We ran HSE06 on vanadium in an interstitial position in diamond cubic elemental silicon (charge 0, spin 5/2, about Td symmetry, nucleus: Si with 4 Si at 2.35 to 2.36 Å, 8.18 Å from the atom with the most spin, mean of 12 alike) (remark: the ground state is unsure; the isotropic part lacks core polarization) and found that its A_iso(²⁹Si) is -1.23 MHz and its ²⁹Si anisotropic hyperfine parameter b (with A∥ = a + 2b) is -0.08 MHz.